Simulation summary

HSE06+D3 run on celestine (strontium sulfate) finished: computed direct band gap = 8.36 eV